Calculated properties

Formula; Case; Theory; Remark; Theoretical Eg [eV]
anatase phase of TiO2; (112) film at -2% biaxial strain, space group C2/c; r2SCAN+rVV10; not checked against measurements; 2.5